Computed values

adsorbed Ru(cyclo-CCH2CH2CHCHCH2CH2CH) on the (0001) facet of ruthenium
functional: r²SCAN+rVV10//rev-vdW-DF2
remark: the same calculation in rev-vdW-DF2 missed its lab check
formation energy (against Ru(s), CH4(g) and H2(g)): 8.17 eV

V_Si near the Si3N4/Si(001) interface, 1.1 Å into the Si from interface 2, at a site bonded to 2 N + 2 Si, Fermi level at the VBM of Si, against Si
functional: r2SCAN
remark: one site in one model; includes a wider rearrangement of the stack; not checked against measurements
formation energy (charge +2): 1.96 eV
formation energy (charge 0): 2.85 eV
formation energy (charge -1): 3.06 eV
formation energy (charge -2): 3.68 eV

IrO adsorbed on Ir(111) precovered with 7.8 O per nm², 1.03 nm² cell
functional: RPBE//rev-vdW-DF2
remark: the same calculation in rev-vdW-DF2 missed its lab check on clean surfaces
formation energy (against Ir(s), H2O(g) and H2(g)): 2.53 eV
change in adsorption energy from the clean surface (positive if weaker): 1.28 eV

interstitial O in a-InGaZnO4 at a reduced density of 5.24 g/cm³, at a site where it rests at charge 0 as a peroxide ion, with O bonded to Ga at 1.94 Å, Ga at 1.97 Å, and O bonded to Zn at 1.97 Å, In at 2.34 Å, Fermi level at the conduction band minimum, against ½O2
functional: HSE06 (relaxed in HSE06)
remark: a learned potential made the glass; not checked against measurements, and a related check on crystals missed; one site in one model
formation energy (charge 0): 0.92 eV

CH2C(C)O_ads on molybdenum (321)
functional: RPBE//rev-vdW-DF2
remark: the same calculation in rev-vdW-DF2 missed its lab check
formation energy (against CH4(g), H2O(g) and H2(g)): 3.12 eV

SiN(C(CH3)(NCH3))(CH3) adsorbed on Si-terminated MnP-type RhSi(011) (axes b < a < c)
functional: rev-vdW-DF2
remark: this method missed its lab check
formation energy (against CH4(g), NH3(g), SiH4(g) and H2(g)): 1.91 eV

CH3N(CH2)CH3 on δ-Ni2Si(100), Ni-terminated, in the b < a < c axis setting
functional: r²SCAN+rVV10//rev-vdW-DF2
remark: the same calculation in rev-vdW-DF2 missed its lab check
formation energy (against CH4(g), NH3(g) and H2(g)): 2.10 eV

F at an interstitial site in amorphous In-Zn oxide (In:Zn = 1:1 at. ratio), site occupied as fluoride at defect charge -1, Zn cations 2.00, 2.11 and 2.27 Å from F, electron chemical potential at the CBM, ½F2 reference state
functional: r2SCAN
remark: a learned potential made the glass; not checked against measurements; one site in one model
formation energy (charge -1): -2.54 eV

CH on Hf/N-terminated HfN(100)
functional: RPBE//rev-vdW-DF2
remark: the same calculation in rev-vdW-DF2 missed its lab check; the program warned about an electronic state
formation energy (against CH4(g) and H2(g)): 2.53 eV

PO* on Si-terminated CoSi2(111)
functional: rev-vdW-DF2
remark: this method missed its lab check
formation energy (against H2O(g), PH3(g) and H2(g)): -1.23 eV

RhCl(PF3) on Rh(111) with 4.0 preadsorbed CO per nm², lateral cell area: 1.01 nm²
functional: RPBE//rev-vdW-DF2
remark: the same calculation in rev-vdW-DF2 missed its lab check on clean surfaces
formation energy (against Rh(s), HCl(g), HF(g), PH3(g) and H2(g)): -1.42 eV
change in adsorption energy from the clean surface (positive if weaker): 0.42 eV

near-interfacial H_i defect in an a-ZrO2/a-Al2O3 stack, 2.7 Å from interface 1 in a-Al2O3, bonded to 1 O for q = +1 and to 1 Al for q = -1, EF at the VBM of a-ZrO2, relative to H2 molecules
functional: HISS
remark: one site in one model; not checked against measurements
formation energy (charge +1): -4.01 eV
formation energy (charge 0): 2.54 eV
formation energy (charge -1): 5.47 eV